r2SCAN predicts that BiSc6S4 (Cmcm) has an incompressibility of 91 GPa.
r2SCAN gives TiNiCu (P4/nmm, tetragonal) an incompressibility of 172 GPa.
r2SCAN gives Be2SnSiP4 (I-4, tetragonal) an incompressibility of 88 GPa.
r2SCAN+rVV10 gives La2NiS (Cmcm) an incompressibility of 63 GPa.
r2SCAN gives Sr3Mg4Si4 (Immm, orthorhombic) an incompressibility of 51 GPa.
r2SCAN gives Cu4Zn3Ga2 (P4/mmm, tetragonal) an incompressibility of 118 GPa.
r2SCAN gives FeAl2O4 (I41/amd) an incompressibility of 208 GPa. When FeAl2O4 (spinel, Fd-3m) is measured, the bulk modulus is 210.3 GPa (298 K, adiabatic, ultrasonic pulse).
PBEsol predicts that Ti2VIn (P4/mmm, tetragonal) has an incompressibility of 126 GPa.
r2SCAN+rVV10 gives HfBi4 (P4/mcc, tetragonal) an incompressibility of 33 GPa.
r2SCAN predicts that Sr2AgZn (Amm2, orthorhombic) has an incompressibility of 28 GPa.
r2SCAN gives GaAl3N4 (Pm, monoclinic) an incompressibility of 207 GPa.
r2SCAN+rVV10 gives SbTeSe4 (P-1, triclinic) an incompressibility of 29 GPa.
r2SCAN+U gives orthorhombic perovskite CaCrO3 an incompressibility of 194 GPa. Experiment gives it a bulk modulus of 189 GPa (perovskite, 298 K, high-pressure x-ray diffraction).
r2SCAN+rVV10 gives Mg2RhCu3 (R-3m) an incompressibility of 123 GPa.
r2SCAN predicts that Mo5Ge3C (P6_3/mcm, hexagonal) has an incompressibility of 226 GPa.
r2SCAN predicts that NiZnSb2 (P-3m1, trigonal) has an incompressibility of 86 GPa.
PBEsol gives La2SnSb (Cmcm, orthorhombic) an incompressibility of 58 GPa.
r2SCAN+U predicts that MgMo2O4 (Fd-3m, cubic) has an incompressibility of 158 GPa.
r2SCAN+rVV10 predicts that Hf6Co23 (Fm-3m) has an incompressibility of 187 GPa.
r2SCAN+rVV10 gives CaIn3 (Pm-3m, cubic) an incompressibility of 45 GPa.
r2SCAN predicts that LaNb2O6 (C2/m, monoclinic) has an incompressibility of 134 GPa.
r2SCAN+rVV10 predicts that La2Rh3Si5 (Ibam, orthorhombic) has an incompressibility of 149 GPa.
r2SCAN predicts that W5FeB18 (P3m1, trigonal) has an incompressibility of 264 GPa.
r2SCAN+rVV10 gives Zn2GeSiAs4 (I-4) an incompressibility of 76 GPa.
r2SCAN gives BaMo(AsO4)2 (C2/m, monoclinic) an incompressibility of 58 GPa.
r2SCAN predicts that LuAlO3 (Pnma) has an incompressibility of 221 GPa.
r2SCAN predicts that Mg2In5 (C2/c, monoclinic) has an incompressibility of 43 GPa.
PBEsol gives Hg4CdSe5 (I-4m2, tetragonal) an incompressibility of 51 GPa.
r2SCAN+U predicts that Ga4V2O9 (C2/m, monoclinic) has an incompressibility of 180 GPa.
r2SCAN predicts that Nb4AlSnC2 (P-6m2, hexagonal) has an incompressibility of 174 GPa.
r2SCAN+rVV10 gives inverse trirutile Cr2WO6 (P4_2/mnm, tetragonal) an incompressibility of 239 GPa.
r2SCAN predicts that Zr3N (P6322) has an incompressibility of 142 GPa.